Calculated properties

Within r²SCAN+rVV10, ClCoHO (P63mc, no. 186) is found to have a mean atomic volume of 12.3 A^3/atom.